First-principles data

C$_7$H$_2$ClF$_3$O$_2$ [P2$_1$/c] by r²SCAN + SOC -> magnitude of the valence-band spin splitting 0.00 meV, valence-band spin-splitting constant 0.00 eV Å, conduction-band spin splitting 0.00 meV, conduction-band spin-splitting constant α 0.00 eV Å
WMg$_2$O$_5$ [Cmcm] by r²SCAN + SOC -> magnitude of the valence-band spin splitting 0.00 meV, valence-band spin-splitting constant 0.00 eV Å, conduction-band spin splitting 0.00 meV, conduction-band spin-splitting constant α 0.00 eV Å
Y$_2$TlNa$_3$O$_6$ [C2/m] by r²SCAN + SOC -> magnitude of the valence-band spin splitting 0.00 meV, valence-band spin-splitting constant 0.00 eV Å, conduction-band spin splitting 0.00 meV, conduction-band spin-splitting constant α 0.00 eV Å
PtSiSb [Pbca] by r²SCAN + SOC -> magnitude of the valence-band spin splitting 0.00 meV, valence-band spin-splitting constant 0.00 eV Å, conduction-band spin splitting 0.00 meV, conduction-band spin-splitting constant α 0.00 eV Å
HgK$_2$GeSe$_4$ [I-42m] by r²SCAN + SOC -> magnitude of the valence-band spin splitting 0.00 meV, valence-band spin-splitting constant 0.07 eV Å, conduction-band spin splitting 0.00 meV
NaOH [Pbcm] by r²SCAN + SOC -> magnitude of the valence-band spin splitting 0.00 meV, valence-band spin-splitting constant 0.00 eV Å, conduction-band spin splitting 0.00 meV, conduction-band spin-splitting constant α 0.00 eV Å
NbRbO$_3$ [P4mm] by r²SCAN + SOC -> magnitude of the valence-band spin splitting 0.00 meV, conduction-band spin splitting 0.00 meV
RbTl2PbBr5 [Immm] by r²SCAN + SOC -> magnitude of the valence-band spin splitting 0.00 meV, valence-band spin-splitting constant 0.00 eV Å, conduction-band spin splitting 0.00 meV, conduction-band spin-splitting constant α 0.00 eV Å